Calculated properties

HgC2H6 [P21/c] / r2SCAN+D4 / mean atomic volume 10.9 Å3/atom
Cs2HgSn2 [P-42m] / r2SCAN meta-GGA / mean atomic volume 60.5 Å3/atom
Na5LiBi3 [Ama2] / r2SCAN meta-GGA / mean atomic volume 27.9 Å3/atom
Co7NiCu2 [R-3m] / r2SCAN meta-GGA / mean atomic volume 10.9 Å3/atom
CsMn(OH)4 [P-1] / r2SCAN+rVV10 / mean atomic volume 11.3 Å3/atom
NaAuF6 [R-3] / r2SCAN meta-GGA / mean atomic volume 14.3 Å3/atom
AgHg2InSe4 [I-4] / r2SCAN+rVV10 / mean atomic volume 28.3 Å3/atom
Lu12Ni2In3 [I4/mmm] / r2SCAN meta-GGA / mean atomic volume 25.2 Å3/atom
Rh2IrPt [P-3m1] / r2SCAN meta-GGA / mean atomic volume 14.3 Å3/atom
Na4(N3)I3 [R-3m] / DFT (PBE) / mean atomic volume 27.1 Å3/atom
Cs3K2NaSb2 [Pmc21] / DFT (PBE) / mean atomic volume 48.1 Å3/atom
RbTlS [P63/mmc] / r2SCAN+rVV10 / mean atomic volume 29.3 Å3/atom
NaLaNiRuO6 [P21] / r2SCAN+U / mean atomic volume 11.6 Å3/atom
BaMoS4 [I41/a] / r2SCAN meta-GGA / mean atomic volume 28.7 Å3/atom
Sc2AlO3N [R3m] / r2SCAN meta-GGA / mean atomic volume 10.7 Å3/atom
VMo2Si6 [I4/mmm], no spin / r2SCAN meta-GGA / mean atomic volume 13.1 Å3/atom